Relaxed structures from a DFT study of interstitial Ga near the interface of amorphous HfO2 on amorphous InGaZn4O7

They can include metastable forms and reference structures, such as a clean host or a free molecule. Learned potentials proposed many of the starting structures, and made any amorphous part.

A periodic cell (Ga12Hf40In11O157Zn44, charge +3), relaxed in r2SCAN:
264
Lattice="11 0 0 0 11 0 0 0 26.5684" pbc="T T T"
O 4.309 8.708 0.24
O 2.857 6.518 0.594
O 0.207 7.349 0.616
In 1.438 2.536 0.893
Zn 2.019 8.286 0.855
O 7.114 5.01 0.971
Ga 7.091 7.038 1.034
O 6.695 8.946 0.991
O 9.599 9.535 0.952
Zn 10.955 10.887 0.951
O 1.785 10.128 1.096
Zn 9.072 4.987 1.248
Zn 4.934 2.13 1.354
O 5.248 0.278 1.502
O 1.326 4.514 1.484
In 7.835 10.585 1.68
Zn 3.369 10.841 1.944
Zn 3.953 5.838 1.987
O 10.872 1.532 2.088
Zn 10.081 8 2.201
O 4.811 3.878 2.253
O 5.609 6.827 2.305
O 8.56 6.78 2.316
O 2.76 1.79 2.385
Zn 5.504 8.733 2.716
O 7.851 1.307 2.825
Zn 6.395 4.92 2.764
O 9.479 4.059 2.899
Ga 9.363 2.257 3.022
Zn 1.167 5.096 3.245
O 6.998 9.729 3.59
Zn 1.086 1.667 3.671
O 10.983 6.505 3.739
O 4.128 10.092 3.695
In 3.591 3.309 3.82
O 3.166 5.55 3.765
O 10.215 9.125 3.948
Zn 5.834 0.249 4.089
In 8.989 5.683 4.196
O 1.607 3.436 4.431
O 7.036 4.794 4.541
O 2.19 8.227 4.597
O 10.128 1.769 4.704
O 4.988 2.034 4.808
Ga 0.37 7.935 4.814
Zn 10.172 10.867 4.763
Zn 8.155 8.894 4.852
O 1.456 0.217 5.017
Ga 2.872 9.91 5.038
Ga 3.317 6.788 5.135
Zn 6.386 3.247 5.452
O 8.185 7.143 5.621
O 4.974 7.344 5.655
Zn 0.944 4.596 5.941
O 9.967 4.914 5.955
Zn 6.442 6.087 6.077
O 8.885 10.283 6.136
Zn 9.592 2.994 6.216
O 6.043 10.849 6.166
O 2.284 5.935 6.478
Zn 4.67 1.201 6.638
Ga 1.22 1.333 6.552
O 0.026 7.851 6.599
O 7.758 2.379 6.681
Zn 5.374 8.982 6.702
O 5.326 4.463 6.805
O 3.467 9.659 6.77
Ga 7.661 0.463 6.891
O 0.493 2.966 6.983
O 2.871 1.185 7.347
In 9.404 6.557 7.352
Zn 10.302 9.528 7.464
O 0.073 0.328 7.6
Zn 3.741 5.176 7.662
O 7.615 5.481 7.943
Zn 1.59 7.272 7.981
O 6.328 8.3 8.28
O 5.252 1.961 8.38
In 6.568 3.611 8.398
Ga 2.677 10.418 8.375
O 7.665 0.232 8.693
O 10.942 5.743 8.682
O 1.373 9.1 8.726
Zn 0.699 3.907 8.755
O 9.384 8.347 8.756
O 3.409 6.85 8.906
O 2.645 4.103 8.965
Zn 3.336 2.285 9.143
Ga 0.237 0.959 9.351
Zn 4.624 8.311 9.406
O 4.185 10.209 9.534
Zn 5.735 0.521 9.581
In 6.766 6.439 9.598
O 2.032 0.724 9.742
O 10.692 2.626 9.784
In 7.709 9.331 9.781
O 5.364 4.87 9.96
O 10.084 10.929 10.31
Zn 8.28 1.342 10.393
O 7.395 3.118 10.367
Ga 10.368 5.973 10.437
In 10.988 9.025 10.388
In 3.337 5.47 10.536
O 8.506 6.132 10.807
O 6.076 7.998 10.806
O 4.11 2.064 10.97
O 0.626 7.164 11.024
O 6.912 10.991 11.058
Zn 5.615 3.314 11.351
O 8.977 8.9 11.483
In 3.344 10.982 11.479
Zn 8.483 4.276 11.587
Zn 10.821 2.641 11.749
O 10.486 4.583 11.663
O 1.597 9.802 11.884
O 2.317 4.572 12.126
O 3.761 6.894 12.101
Zn 2.126 7.97 12.172
Zn 9.412 10.673 12.228
O 9.113 1.634 12.253
Zn 2.808 2.643 12.406
Zn 8.355 7.402 12.523
O 4.728 9.749 12.54
Ga 5.21 7.967 12.556
Zn 6.388 10.807 12.918
O 1.052 1.843 12.969
O 5.174 4.025 13.126
Zn 0.585 5.459 13.079
O 3.765 0.972 13.408
O 6.6 7.047 13.376
O 8.222 4.136 13.513
Zn 3.522 5.117 13.644
O 6.578 1.64 13.749
Zn 1.059 10.909 13.694
Ga 8.306 2.307 13.828
O 9.604 6.684 13.843
O 1.422 7.136 13.757
O 10.236 10.006 13.843
Zn 6.523 5.106 13.932
Zn 10.784 8.158 14.305
O 7.182 9.616 14.26
O 3.003 3.213 14.421
O 10.959 4.29 14.63
Zn 4.105 10.288 14.565
Hf 4.854 2.25 14.675
O 4.557 8.231 14.694
O 2.212 9.761 14.856
Hf 1.178 2.727 14.994
O 9.34 1.551 15.149
Hf 9.313 5.299 15.327
Hf 8.767 10.358 15.344
O 3.139 5.788 15.441
Hf 2.608 7.747 15.396
Hf 6.534 7.869 15.502
O 1.013 0.897 15.615
O 7.287 5.919 15.581
O 4.796 0.691 15.992
O 5.153 3.791 16.027
O 0.675 7.969 16.135
O 8.497 8.371 16.084
O 8.239 3.797 16.21
O 7.569 0.485 16.537
O 10.279 10.03 16.591
O 1.867 3.349 16.832
Hf 1.343 10.299 16.857
O 5.405 6.567 17.015
O 5.913 9.104 17.009
Hf 3.43 4.66 17.108
O 9.844 6.056 17.116
Hf 8.776 2.096 17.177
O 2.934 8.774 17.173
Hf 6.632 4.739 17.354
Hf 10.107 8.07 17.422
Hf 5.871 0.068 17.643
O 1.97 0.702 18.106
O 10.277 3.543 18.083
Hf 4.501 7.931 18.186
O 10.174 1.046 18.271
O 7.27 2.855 18.29
O 3.007 6.23 18.347
Hf 0.93 2.314 18.518
O 4.917 4.269 18.5
O 0.364 9.397 18.619
O 7.717 5.848 18.751
O 8.795 8.67 18.924
O 7.497 0.252 19.008
O 4.73 9.891 18.95
O 5.107 1.503 19.213
Hf 9.601 5.14 19.184
O 2.331 3.789 19.281
O 0.316 6.836 19.358
Hf 9.388 10.627 19.55
O 5.644 7.42 19.856
Hf 4.211 3.23 20.079
Hf 1.881 5.691 20.082
Hf 7.226 1.984 20.243
Hf 7.681 7.675 20.267
Hf 1.083 8.776 20.349
O 8.642 3.668 20.359
O 0.606 1.986 20.521
O 2.412 10.315 20.642
Hf 4.383 10.964 20.554
O 2.767 7.585 20.668
O 9.004 1.159 20.803
O 10.926 4.685 20.801
O 8.998 6.42 20.976
O 10.89 10.333 21.043
O 5.947 3.427 21.079
O 3.382 1.658 21.243
O 3.619 5.039 21.221
O 8.367 9.52 21.31
O 6.201 0.539 21.431
Hf 9.972 2.8 21.567
Hf 4.711 7.357 21.702
Hf 1.585 0.766 21.834
O 4.798 9.442 21.852
O 0.017 8.005 22.087
O 6.749 7.928 22.175
O 1.434 5.962 22.318
Hf 10.256 5.95 22.488
Hf 6.683 10.014 22.64
O 7.996 2.583 22.692
O 1.684 3.19 22.829
O 10.797 1.093 22.948
Hf 6.553 4.052 22.922
O 5.684 5.896 22.865
Hf 9.972 9.859 22.872
Hf 2.891 4.629 23.101
O 1.544 9.828 23.137
O 10.348 3.991 23.32
O 3.657 7.562 23.426
O 4.569 3.445 23.476
O 8.232 5.474 23.479
Hf 1.622 7.747 23.468
O 8.339 10.863 23.568
O 8.915 8.199 23.795
O 2.333 1.125 23.904
Hf 7.12 7.108 24.122
O 5.831 0.648 24.186
Hf 0.436 2.44 24.383
O 0.052 6.764 24.509
O 6.077 8.93 24.533
Hf 4.219 1.742 24.554
Hf 7.855 1.482 24.654
O 2.528 5.815 24.758
O 6.981 3.409 24.885
Zn 8.982 4.243 24.901
O 10.72 9.764 24.887
Hf 1.829 10.501 25.128
O 9.561 2.293 25.236
O 2.123 8.469 25.334
O 5.674 6.235 25.536
Hf 3.968 7.266 25.498
O 1.544 3.593 25.625
O 3.746 0.043 25.702
Hf 9.892 8.122 25.689
O 8.116 7.216 26.012
O 0.81 1.032 26.054
Hf 5.6 10.162 26.134
O 4.54 2.827 26.186
Zn 5.864 4.335 26.19
O 7.36 0.371 26.308
O 10.113 4.946 26.277
Hf 1.057 5.548 26.266

A periodic cell (Ga12Hf40In11O157Zn44, charge +3), relaxed in r2SCAN:
264
Lattice="11 0 0 0 11 0 0 0 26.5684" pbc="T T T"
O 7.721 8.261 0.127
O 4.612 8.53 0.138
O 3.036 6.429 0.565
O 0.024 7.15 0.618
In 1.371 2.702 0.804
Ga 7.504 6.591 0.883
O 9.836 9.501 1.061
Zn 0.15 10.872 1.087
O 1.946 10.048 1.157
Zn 6.138 1.591 1.287
Zn 9.862 5.066 1.268
Zn 2.914 8.414 1.28
O 6.168 5.38 1.426
O 5.386 10.721 1.45
O 0.877 4.676 1.514
In 7.902 10.159 1.508
Zn 3.431 0.194 1.792
Zn 4.447 6.162 1.95
O 10.906 1.616 2.041
O 7.862 1.123 2.349
O 2.671 1.96 2.318
O 8.731 6.658 2.34
Zn 10.266 7.976 2.308
O 8.891 3.942 2.601
Ga 9.275 2.148 2.813
Zn 6.861 4.112 2.798
O 5.622 2.616 2.934
O 4.057 7.848 2.875
Zn 5.304 9.287 2.983
Zn 1.508 5.281 3.208
O 7.179 9.335 3.281
O 3.514 5.407 3.548
Zn 1.03 1.89 3.673
In 3.706 3.261 3.696
O 0.148 6.583 3.72
O 4.07 10.726 3.816
O 10.283 9.176 4.004
Zn 5.609 0.943 4.198
In 8.963 5.731 4.206
O 1.665 3.603 4.336
O 9.954 1.859 4.553
O 7.039 4.862 4.595
Ga 3.553 7.055 4.671
O 2.232 8.493 4.722
Zn 8.244 8.953 4.801
Zn 10.247 10.959 4.782
Ga 0.465 8 4.86
O 1.363 0.423 5.063
Ga 2.853 10.197 5.086
O 4.662 2.362 5.329
Zn 6.229 3.46 5.636
O 8.241 7.216 5.646
O 5.073 7.524 5.592
Zn 1.024 4.728 5.856
O 10.014 5.001 5.853
O 6.125 0.032 5.991
Zn 9.551 3.104 6.126
Zn 6.477 6.248 6.108
O 8.899 10.374 6.099
O 2.402 6.12 6.171
Ga 1.182 1.459 6.637
O 0.072 7.906 6.634
Zn 5.452 9.142 6.625
O 7.754 2.504 6.703
Zn 4.607 1.127 6.83
O 3.604 9.998 6.783
Ga 7.691 0.59 6.866
O 0.454 3.103 6.892
O 5.397 4.723 6.959
In 9.44 6.61 7.365
Zn 10.288 9.617 7.446
O 2.769 1.313 7.524
Zn 3.671 5.333 7.501
O 0.003 0.444 7.635
Zn 1.772 7.5 7.741
O 7.689 5.551 8.024
O 6.339 8.434 8.235
O 5.249 2.043 8.458
In 6.58 3.697 8.464
Ga 2.674 10.56 8.46
O 7.644 0.309 8.668
Zn 0.659 3.941 8.715
O 10.816 5.693 8.699
O 9.402 8.43 8.742
O 1.398 9.22 8.675
O 3.404 6.958 8.818
O 2.618 4.222 8.879
Zn 3.322 2.423 9.206
Zn 4.644 8.4 9.332
Ga 0.218 0.991 9.41
In 6.776 6.49 9.629
O 4.181 10.288 9.582
Zn 5.723 0.616 9.661
In 7.715 9.404 9.748
O 10.682 2.669 9.796
O 1.993 0.783 9.878
O 5.359 4.941 10.034
In 10.974 9.032 10.342
O 10.05 10.94 10.317
Zn 8.283 1.386 10.396
O 7.383 3.154 10.413
In 3.3 5.552 10.462
Ga 10.343 5.972 10.452
O 6.053 8.058 10.768
O 8.489 6.159 10.866
O 4.094 2.117 11.004
O 0.621 7.177 10.977
O 6.927 0.02 11.068
Zn 5.586 3.377 11.372
O 8.954 8.912 11.471
In 3.307 10.997 11.522
Zn 8.466 4.306 11.628
O 10.468 4.6 11.701
Zn 10.799 2.662 11.766
O 1.553 9.803 11.893
O 2.319 4.601 12.086
O 3.728 6.934 12.056
Zn 2.079 7.974 12.162
Zn 9.399 10.669 12.233
O 9.105 1.637 12.271
Zn 2.764 2.67 12.405
Zn 8.337 7.431 12.534
Ga 5.191 7.98 12.51
O 4.719 9.761 12.56
Zn 6.388 10.798 12.923
O 1.025 1.845 12.983
Zn 0.592 5.436 13.092
O 5.153 4.021 13.165
O 3.72 0.964 13.428
O 6.561 7.054 13.358
O 8.202 4.125 13.548
Zn 3.503 5.111 13.622
O 1.381 7.128 13.746
Zn 1.023 10.898 13.698
O 6.555 1.625 13.765
Ga 8.283 2.291 13.842
Zn 6.501 5.115 13.929
O 9.552 6.683 13.87
O 10.199 9.997 13.862
Zn 10.744 8.146 14.311
O 7.16 9.6 14.274
O 2.965 3.211 14.425
O 10.941 4.281 14.645
Zn 4.077 10.269 14.58
Hf 4.821 2.232 14.671
O 4.519 8.222 14.712
O 2.174 9.743 14.855
Hf 1.145 2.703 15.009
O 9.308 1.535 15.173
Hf 9.279 5.275 15.326
O 3.105 5.769 15.42
Hf 2.571 7.728 15.376
Hf 8.74 10.334 15.37
Hf 6.502 7.855 15.493
O 0.979 0.869 15.631
O 7.252 5.905 15.58
O 4.771 0.673 15.998
O 5.125 3.765 16.031
O 0.634 7.939 16.137
O 8.463 8.349 16.103
O 8.199 3.779 16.234
O 7.543 0.457 16.568
O 10.249 9.999 16.623
O 1.839 3.303 16.846
Hf 1.304 10.262 16.861
O 5.363 6.532 17.001
O 5.878 9.075 17.016
Hf 3.388 4.63 17.082
O 9.792 6.015 17.132
Hf 8.744 2.073 17.199
O 2.88 8.745 17.162
Hf 6.58 4.705 17.339
Hf 10.08 8.024 17.439
Hf 5.833 0.041 17.655
O 1.929 0.649 18.132
O 10.253 3.492 18.084
Hf 4.451 7.908 18.151
O 10.116 1.005 18.322
O 7.239 2.828 18.316
O 2.944 6.184 18.325
O 4.868 4.241 18.487
Hf 0.894 2.258 18.555
O 0.327 9.35 18.66
O 7.67 5.821 18.768
O 8.745 8.629 18.925
O 4.654 9.866 18.937
O 7.444 0.201 19.045
O 5.071 1.46 19.207
Hf 9.563 5.074 19.191
O 2.276 3.739 19.285
O 0.247 6.776 19.351
Hf 9.332 10.576 19.587
O 5.572 7.353 19.802
Hf 4.166 3.177 20.053
Hf 1.826 5.64 20.057
Hf 7.627 7.551 20.185
Hf 7.181 1.942 20.271
O 8.617 3.595 20.4
Hf 1.014 8.737 20.395
O 0.567 1.926 20.562
O 2.695 7.523 20.639
Hf 4.313 10.93 20.552
O 2.357 10.247 20.728
O 10.906 4.618 20.79
O 8.939 1.083 20.861
O 8.972 6.352 20.944
O 5.877 3.368 21.1
O 10.823 10.281 21.108
O 3.298 1.637 21.189
O 3.557 4.971 21.205
O 8.333 9.43 21.347
O 6.128 0.489 21.441
Hf 9.957 2.698 21.606
Hf 4.614 7.288 21.625
O 4.773 9.353 21.772
Hf 1.553 0.719 21.925
O 6.701 7.812 22.087
O 10.907 7.914 22.136
O 1.386 5.888 22.351
Hf 10.215 5.83 22.451
Hf 6.65 9.932 22.563
O 7.86 2.453 22.705
O 5.561 5.818 22.803
O 1.639 3.089 22.916
Hf 9.946 9.775 22.937
O 10.769 1.086 23.042
Hf 6.499 3.978 22.952
Hf 2.884 4.525 23.087
O 1.356 9.72 23.181
O 10.24 3.92 23.287
O 8.143 5.393 23.37
O 3.568 7.514 23.354
Hf 1.534 7.672 23.507
O 4.557 3.39 23.62
O 8.271 10.748 23.603
O 2.416 0.875 23.872
Hf 7.028 6.999 23.937
O 8.783 8.052 23.977
O 5.701 0.617 24.294
O 5.942 8.818 24.372
Hf 0.447 2.465 24.524
Hf 7.776 1.446 24.591
O 0.031 6.687 24.602
O 2.602 5.689 24.741
Hf 4.029 1.864 24.9
O 7.007 3.425 24.921
Zn 9.002 4.226 24.993
O 10.666 9.597 24.975
O 9.456 2.21 25.231
Hf 1.776 10.397 25.172
O 5.803 6.146 25.44
Hf 4.045 7.188 25.363
O 2.194 8.357 25.366
O 2.406 2.95 25.565
O 0.12 4.106 25.815
Hf 9.72 8.087 25.841
O 3.678 0.015 25.883
Hf 5.55 10.178 25.887
O 0.761 0.954 26.062
Zn 5.83 4.29 26.216
Hf 1.181 5.79 26.235
O 7.305 0.221 26.305
O 8.731 5.728 26.308
O 5.033 2.549 26.556

A periodic cell (Ga12Hf40In11O157Zn44, charge +3), relaxed in r2SCAN:
264
Lattice="11 0 0 0 11 0 0 0 26.5684" pbc="T T T"
O 4.314 8.695 0.17
O 2.848 6.497 0.588
O 0.199 7.319 0.615
O 6.762 8.939 0.835
In 1.44 2.511 0.895
Zn 2.007 8.261 0.853
O 7.078 5.046 0.965
Ga 7.065 7.087 1.05
O 9.608 9.517 0.957
Zn 10.967 10.862 0.971
O 1.804 10.101 1.133
Zn 9.033 4.998 1.223
Zn 4.903 2.125 1.347
O 1.308 4.491 1.48
O 5.292 0.318 1.689
In 7.798 10.51 1.692
Zn 3.961 5.833 1.968
Zn 3.415 10.765 1.976
O 10.861 1.518 2.093
O 4.79 3.896 2.239
Zn 10.076 7.983 2.195
O 8.545 6.781 2.32
O 2.753 1.769 2.395
O 5.604 6.833 2.35
Zn 6.388 4.913 2.755
O 7.883 1.172 2.929
O 9.386 4.027 2.874
Ga 9.346 2.226 3.026
Zn 1.167 5.108 3.227
Zn 5.443 8.417 3.438
O 6.969 9.617 3.608
Zn 1.083 1.67 3.67
O 3.145 5.567 3.744
O 10.965 6.501 3.732
In 3.577 3.313 3.801
O 4.111 10.042 3.778
Zn 5.832 0.28 3.878
O 10.19 9.127 3.956
In 8.978 5.667 4.184
O 1.599 3.448 4.425
O 7.018 4.811 4.536
O 2.146 8.237 4.598
O 10.139 1.788 4.712
O 4.984 2.07 4.788
Ga 0.336 7.931 4.817
Zn 10.166 10.884 4.762
Zn 8.204 8.904 4.867
O 1.428 0.218 5.03
Ga 3.279 6.806 5.104
Ga 2.829 9.912 5.082
Zn 6.377 3.265 5.448
O 4.999 7.476 5.367
O 8.17 7.135 5.626
Zn 0.95 4.603 5.932
O 9.972 4.92 5.945
Zn 6.43 6.133 6.034
O 8.89 10.299 6.145
O 6.033 10.865 6.117
Zn 9.592 3.002 6.218
O 2.302 5.954 6.467
Zn 4.672 1.209 6.588
Ga 1.212 1.342 6.559
O 0.008 7.853 6.605
O 7.75 2.395 6.675
Zn 5.375 9.037 6.678
O 5.338 4.568 6.793
O 3.438 9.593 6.799
Ga 7.636 0.472 6.866
O 0.503 2.981 6.987
O 2.878 1.157 7.324
In 9.4 6.554 7.352
Zn 10.294 9.539 7.477
O 0.064 0.343 7.606
Zn 3.733 5.182 7.675
O 7.656 5.46 7.977
Zn 1.571 7.279 7.998
O 6.282 8.254 8.217
O 5.244 1.99 8.339
In 6.576 3.625 8.385
Ga 2.668 10.413 8.381
O 7.629 0.226 8.671
O 10.956 5.759 8.681
O 1.343 9.112 8.731
Zn 0.699 3.917 8.761
O 9.357 8.351 8.755
O 3.388 6.853 8.904
O 2.648 4.103 8.962
Zn 3.337 2.283 9.126
Ga 0.234 0.968 9.355
Zn 4.614 8.31 9.381
O 4.186 10.213 9.528
Zn 5.724 0.548 9.56
In 6.775 6.44 9.593
O 2.032 0.734 9.733
O 10.692 2.637 9.785
In 7.693 9.341 9.777
O 5.366 4.877 9.953
O 10.066 10.945 10.304
Zn 8.276 1.343 10.392
O 7.394 3.118 10.36
Ga 10.369 5.981 10.438
In 10.971 9.038 10.4
In 3.344 5.472 10.539
O 8.51 6.138 10.814
O 6.089 8.021 10.772
O 6.901 0.006 11.046
O 4.121 2.062 10.952
O 0.617 7.178 11.028
Zn 5.619 3.315 11.346
O 8.97 8.915 11.483
In 3.352 10.983 11.474
Zn 8.486 4.276 11.58
O 10.493 4.588 11.66
Zn 10.82 2.646 11.752
O 1.598 9.812 11.877
O 2.329 4.574 12.127
O 3.768 6.922 12.064
Zn 2.127 7.979 12.165
Zn 9.407 10.683 12.236
O 9.112 1.641 12.255
Zn 2.814 2.64 12.4
Zn 8.367 7.409 12.523
Ga 5.22 7.975 12.538
O 4.738 9.753 12.536
Zn 6.396 10.816 12.914
O 1.056 1.842 12.96
O 5.173 4.027 13.12
Zn 0.584 5.464 13.08
O 3.772 0.974 13.396
O 6.605 7.051 13.355
O 8.223 4.139 13.506
Zn 3.519 5.097 13.66
Zn 1.065 10.907 13.69
O 6.582 1.644 13.751
Ga 8.31 2.312 13.835
O 9.615 6.684 13.839
O 1.433 7.136 13.751
O 10.241 10.004 13.84
Zn 6.524 5.11 13.918
Zn 10.794 8.158 14.307
O 7.19 9.618 14.252
O 3.001 3.204 14.418
O 10.958 4.287 14.623
Zn 4.11 10.285 14.559
Hf 4.855 2.247 14.676
O 4.564 8.226 14.686
O 2.219 9.754 14.848
Hf 1.173 2.72 14.99
O 9.351 1.553 15.149
Hf 9.313 5.297 15.322
Hf 8.774 10.355 15.344
O 3.138 5.781 15.444
Hf 2.617 7.742 15.392
Hf 6.537 7.87 15.495
O 1.02 0.886 15.605
O 7.287 5.919 15.568
O 4.798 0.685 15.985
O 5.148 3.788 16.024
O 0.682 7.963 16.132
O 8.502 8.369 16.078
O 8.236 3.794 16.202
O 7.572 0.485 16.529
O 10.287 10.024 16.588
O 1.861 3.34 16.824
Hf 1.351 10.292 16.853
O 5.412 6.568 17.01
O 5.919 9.103 17.003
Hf 3.423 4.652 17.115
O 9.844 6.052 17.11
Hf 8.777 2.095 17.179
O 2.942 8.773 17.167
Hf 6.631 4.737 17.348
Hf 10.114 8.064 17.422
Hf 5.876 0.066 17.641
O 1.973 0.697 18.101
O 10.276 3.538 18.076
Hf 4.507 7.927 18.183
O 10.176 1.04 18.269
O 7.271 2.857 18.287
O 3.01 6.23 18.345
Hf 0.928 2.306 18.517
O 4.919 4.267 18.495
O 0.373 9.389 18.619
O 7.719 5.844 18.745
O 8.798 8.667 18.918
O 4.738 9.886 18.947
O 7.505 0.255 19
O 5.11 1.498 19.203
Hf 9.603 5.136 19.181
O 2.333 3.789 19.261
O 0.313 6.826 19.349
Hf 9.391 10.621 19.553
O 5.642 7.411 19.852
Hf 4.211 3.224 20.073
Hf 1.879 5.685 20.08
Hf 7.23 1.983 20.242
Hf 7.683 7.668 20.26
O 8.646 3.662 20.356
Hf 1.089 8.775 20.352
O 0.607 1.977 20.518
Hf 4.388 10.961 20.55
O 2.418 10.31 20.645
O 2.767 7.575 20.67
O 9.007 1.154 20.804
O 10.927 4.675 20.797
O 9.002 6.416 20.966
O 10.896 10.328 21.046
O 5.944 3.421 21.074
O 3.385 1.656 21.233
O 3.605 5.01 21.221
O 8.373 9.519 21.303
O 6.205 0.537 21.421
Hf 9.975 2.794 21.567
Hf 4.715 7.359 21.704
Hf 1.592 0.765 21.839
O 4.806 9.438 21.848
O 0.018 7.997 22.086
O 6.758 7.921 22.164
O 1.429 5.947 22.314
Hf 10.252 5.941 22.485
Hf 6.701 10.01 22.626
O 7.993 2.583 22.685
O 1.669 3.147 22.818
O 5.687 5.891 22.849
Hf 6.546 4.045 22.917
Hf 9.984 9.858 22.883
O 10.802 1.076 22.952
Hf 2.87 4.595 23.095
O 1.55 9.817 23.142
O 10.35 3.98 23.324
O 3.652 7.558 23.425
O 4.561 3.437 23.483
O 8.236 5.468 23.461
Hf 1.615 7.733 23.469
O 8.345 10.862 23.575
O 8.917 8.201 23.795
O 2.357 1.099 23.909
Hf 7.13 7.098 24.12
O 5.831 0.642 24.172
Hf 0.425 2.417 24.393
O 0.038 6.747 24.507
O 6.109 8.943 24.499
Hf 4.228 1.729 24.572
Hf 7.842 1.473 24.667
O 2.506 5.793 24.743
O 6.984 3.411 24.883
Zn 8.976 4.234 24.889
O 10.728 9.755 24.889
Hf 1.851 10.485 25.141
O 9.558 2.274 25.234
O 2.104 8.449 25.338
O 5.67 6.232 25.508
Hf 3.953 7.234 25.487
O 1.552 3.566 25.622
Hf 9.885 8.11 25.689
O 3.759 0.069 25.767
O 8.135 7.155 26.002
O 0.813 1.004 26.062
Hf 5.631 10.109 26.113
O 4.547 2.837 26.193
Zn 5.861 4.342 26.181
O 7.326 0.415 26.341
O 10.11 4.904 26.278
Hf 1.042 5.523 26.259
